Calculated properties

[binary-encounter-Bethe (BEB) theory on Hartree-Fock orbitals with an ωB97M-V threshold] gaseous In(dmae), name: (2-dimethylaminoethoxo)indium (remark: this method missed its lab check): peak total electron-impact ionization cross section = 17.8 Å²
[HSE06] beta-Si3N4, Ga_Si, charge state q = 0, spin S = 1/2 (remark: its small supercell probably lowers the symmetry): distance from Ga to N (the 3 nearest N) = 1.85 Å, stretching force constant between Ga and N (the 3 nearest N) = 14.0 eV/Å², distance from Ga to N (the 4th nearest N) = 1.95 Å, stretching force constant between Ga and N (the 4th nearest N) = 8.5 eV/Å²
[DD-r2SCAN + one-dimensional multiphonon theory with HSE06 coupling] wurtzite ZnO (P63mc), Ru on Zn's site, net spin 5 μB at charge +1 and 4 μB at charge 0 (remark: other routes probably dominate; depends on where the coupling is taken; such values missed their lab check badly, and real capture can be far faster): direct multiphonon capture cross-section at 300 K (electron capture at charge +1) = 8.3e-16 cm²
[PBEsol ΔSCF on r2SCAN+rVV10 geometries] Ru(0001) surface with a 1/4 ML p(2×2) oxygen adlayer in hcp hollow sites, P atom (bonded to 3 O and C) of intact adsorbed BuPO3H2, areal coverage of 0.57 per square nanometer (remark: its lab check passed, but had no case like this): core-level P 2p3/2 binding energy (from the Fermi level, calibrated to one measured line) = 133.12 eV
[LAK on r2SCAN+rVV10 geometries] 2H-WSe2 (P63/mmc) with Cl on 1.56% of the Se sites (5.0×10²⁰ cm⁻³), bulk layered crystal, periodic array of neutral dopants, at the undoped r2SCAN+rVV10 lattice, no spin-orbit coupling (remark: the same calculation in HSE06 missed its lab check): calculated change in the band gap (undoped host with as many electrons in jellium) = 0.001 eV, optical effective mass (undoped host with as many electrons in jellium) = 0.556 m_e, unscreened plasma energy (undoped host with as many electrons in jellium) = 1.12 eV
[RPBE] lateral Pt diffusion within the coincidence-lattice interface of Cu(111) on N-terminated TiN(111), 4:3 heterointerface supercell, azimuthal angle 30°, misfit strain of -2.4% and -2.4% accommodated in TiN (remark: the same calculation in r2SCAN missed its lab check; an idealized interface): activation energy including any defect formation (along [-101]) = 1.33 eV, activation energy including any defect formation (along [1-21]) = 1.33 eV, activation energy in the easiest direction minus the bulk's = -0.72 eV, activation energy in the easiest direction minus the bulk's, plus the segregation energy = -0.75 eV
[RPBE on rescaled r2SCAN geometries] WC (P-6m2, hexagonal), one S atom captured by the C monovacancy, S adjacent to 6 W and 8 C (remark: not checked against measurements): binding energy of interstitial S to the vacancy (positive if they attract, without zero-point energy) = 7.18 eV, binding energy of interstitial S to the vacancy (positive if they attract, with zero-point energy from r2SCAN) = 7.18 eV
[r2SCAN] TiSi2 (P6222), C40 structure, in tension along [2-1-10], other stresses relaxed: strain energy (at 1% tensile strain) = 1.4 meV/atom, strain energy (at 2.5% tensile strain) = 8.4 meV/atom, strain energy (at 5% tensile strain) = 31.6 meV/atom, strain energy (at 7.5% tensile strain) = 66.6 meV/atom, strain energy (at 10% tensile strain) = 110.5 meV/atom, strain energy (at 12.5% tensile strain) = 160.4 meV/atom
[r2SCAN] Ti at a Ni site of the [-111] Σ7 (321) symmetric tilt grain boundary in NiAl with the CsCl structure, areal solute density 1/0.92 nm⁻² (remark: not checked against measurements): Rice-Wang change in the work of separation per solute atom (negative if embrittling) (solute left where the cleavage finds it) = 0.35 eV, change in the work of separation per area (solute left where the cleavage finds it) = 0.06 J/m², free-surface segregation energy from a substitutional site in bulk NiAl (negative if bound) (solute left where the cleavage finds it) = -0.83 eV
[rev-vdW-DF2] reaction WOCl4(g) + 8/17 (CH3)3CNH2(g) → W(s) + 5/17 CH3CCH(g) + CO(g) + 4/17 N2(g) + 4 HCl(g) (remark: this method missed its lab check, putting depositions too far uphill): electronic reaction energy = 4.68 eV, reaction free energy with each gas at 1 bar (200 °C) = 1.43 eV, reaction free energy with each gas at 1 bar (300 °C) = 0.86 eV, reaction free energy with each gas at 1 bar (400 °C) = 0.29 eV
[r2SCAN with HSE06 band edges] Al3YN4 (Cm, monoclinic), Pd_Y, ordered alloy (remark: less sure for a partly filled d or f shell; a charge may not be stable; an unsure finite-size correction; the host's gap may be too narrow): transition level above valence band (-2/-3) = 3.69 eV, transition level below conduction band (-2/-3) = 0.02 eV
[HSE06+D3(BJ)//r2SCAN+rVV10] Ni_4 on fully CH3-terminated Si(111) (one CH3 on each top Si atom), unreacted with the surface (remark: the same calculation in r2SCAN+rVV10 missed its lab check; an atom lies within the surface; the lowest form lies wholly beneath the top layer; the flat form isn't level): energy of the heaped or upright form less the flat-lying form = 0.30 eV
[HSE06 (relaxed in HSE06) + transition-state theory with r2SCAN prefactors] low-density a-InGaZnO4 (5.53 g/cm³) with interstitial H, 168-atom model no. 7 (remark: a learned potential made the glass; the activation energy is too high, to judge by measurements): log10 of the defect's diffusivity in cm²/s (at 100 °C, Fermi level at the conduction band minimum, with trapping at charge -1) = -16.3, log10 of the defect's diffusivity in cm²/s (at 200 °C, Fermi level at the conduction band minimum, with trapping at charge -1) = -13.0, log10 of the defect's diffusivity in cm²/s (at 300 °C, Fermi level at the conduction band minimum, with trapping at charge -1) = -10.9, log10 of the defect's diffusivity in cm²/s (at 400 °C, Fermi level at the conduction band minimum, with trapping at charge -1) = -9.5
[binary-encounter-Bethe (BEB) theory on G0W0 levels//ωB97X-D3(BJ)] gaseous CH2=NH, name: methanimine (remark: not checked against measurements): total electron-impact ionization cross section at 100 eV = 4.79 Å², total electron-impact ionization cross section at 200 eV = 3.87 Å², total electron-impact ionization cross section at 500 eV = 2.30 Å², total electron-impact ionization cross section at 1000 eV = 1.40 Å²
[PBEsol] adsorbate-free Ge(001)-(2x1), band of the scissor of SiH2 bonded to C and Ge (one mode per cell) at the reacting site after the step SiH3CH3(g) → SiH2CH3* + H* (at the two atoms of one dimer (bare Ge and bare Ge)), 2.6 nm² surface cell (remark: not checked against measurements; the product may have lower forms): infrared intensity (per cell, field normal to the surface) = 2.1 km/mol
[LAK on r2SCAN geometries] Zn2SnO4 (P4122) with Si replacing 25% of the Sn atoms, i.e. 3.1×10²¹ Si atoms per cm³, periodic neutral impurities, r2SCAN lattice of the undoped host, spin-orbit coupling neglected (remark: not checked against measurements): shift of the valence band edge on doping (aligned at the host's cores) = 0.083 eV, spectral weight kept by the valence band edge = 93 %, share of the valence band edge on Si = 0.1 %, shift of the conduction band edge on doping (aligned at the host's cores) = 0.065 eV, spectral weight kept by the conduction band edge = 99 %, share of the conduction band edge on Si = 2.9 %
[r2SCAN ΔSCF on HSE06 geometries] amorphous Al2O3 capped with amorphous ZrO2, O atom (bonded to 3 Al at 1.73 to 1.83 Å; 4.3 Å from the defect's centre; 3.1 Å into the amorphous Al2O3 from the interface) at an O vacancy (charge 0; 0.5 Å into the amorphous Al2O3 from the interface) in a stack (remark: atoms' shifts narrowly missed their lab check; one small model of the interface): core-level O 1s binding-energy shift (relative to the same atom without the defect) = 0.01 eV
[LDA] GaS multilayer of 4 layers with stacking sequence AbbA, CaaC, AbbA, BccB, stacking sequence read from the bottom up, capital letters denote anions (remark: not checked against measurements): mean electrostatic potential at layer 2's atoms minus layer 1's (from the bottom) = 29.9 mV, mean electrostatic potential at layer 3's atoms minus layer 2's (from the bottom) = -23.9 mV, mean electrostatic potential at layer 4's atoms minus layer 3's (from the bottom) = -29.3 mV
[r2SCAN] interstitial F at the coincidence interface of B20 CoSi(001) with Ru(0001), one solute atom per 0.96 nm², matched at 5:15 surface cells, rotated by 11.6°, Ru strained by 2.5% and -1.4% (remark: not checked against measurements; an idealized interface, with no sites tried inside the Ru; r2SCAN probably overstates its magnetism; may not be fully relaxed; the host has moments that may be an artifact; the interface was relaxed in a higher electronic state; the conductor would break within itself first): free-surface segregation energy from an interstitial site in bulk CoSi (negative if bound) (solute on the Ru fracture surface) = -5.79 eV
[PBEsol on HSE06 geometries] beta-Ga2O3 (C2/m), W on Ga's site, charge 0, spin 3/2, on the Ga site with 6 O at a mean 2.00 Å, about Cs symmetry, nucleus: Ga with 6 O at 1.93 to 2.09 Å, 3.13 Å from the atom with the most spin, mean of 2 alike (remark: the isotropic part lacks core polarization): isotropic ⁶⁹Ga hyperfine coupling a = 106 MHz, axial ⁶⁹Ga hyperfine coupling b (A∥ = a + 2b) = 0.81 MHz
[PBEsol on r2SCAN geometries] Be_i in amorphous Ru70Ta30, inserted into the largest voids, then relaxed, average over sites (remark: the same calculation in r2SCAN missed its lab check; a learned potential made the glass; some hops end in hardly any well; single hops understate the barrier to diffusion): barrier of the easiest single hop = 1.30 eV
[r2SCAN] a-InGaO (In:Ga = 1:5), O atom (bonded to 1 In and 2 Ga; 2.90 Å from the defect) at an O vacancy holding one H (charge +1; as H on metal; the missing O was bonded to 1 In and 2 Ga; nearest metals Ga at 1.8 Å, In at 2.3 Å, Ga at 3.0 Å, Ga at 3.6 Å and Ga at 3.7 Å) (remark: not checked against measurements; a learned potential made the glass; includes a lasting rearrangement of the glass; without the cell's charged background, about 0.2 eV higher per unit of positive charge; with the core hole its sign may differ): initial-state O 1s binding-energy shift (relative to its element's mean in the defect-free film) = -0.14 eV, initial-state O 1s binding-energy shift (relative to the same atom without the defect) = 0.06 eV
[ωB97M-V/SMD//B3LYP-D4 with 12 explicit outer waters] [VO(OH)3](aq) + C4H6O6 ⇌ [VO(C4H4O6)(OH)(H2O)2](aq), ligand, in any protonation state: L-tartrate (remark: not checked against measurements, and ωB97M-V/SMD's mean absolute error on binding constants is 2.5 log units): log10 of the equilibrium constant at 25 °C = 3.0, standard Gibbs energy of reaction at 25 °C = -17.2 kJ/mol
[PBEsol] cation-codoped polar orthorhombic Hf0.5Zr0.5O2 containing Al (6.25% of cation sites) and Ta (6.25% of cation sites), biaxially strained (-2%) (001) film, single Hf14Zr14Al2Ta2O64 SQS, coherent polarization reversal by exchange of the polar and nonpolar spacer layers (remark: the same calculation in r2SCAN+rVV10 missed its lab check; real films switch at far lower fields): intrinsic coercive field from the path's steepest slope (forward) = 14.3 MV/cm, intrinsic coercive field from the path's steepest slope (backward) = 12.6 MV/cm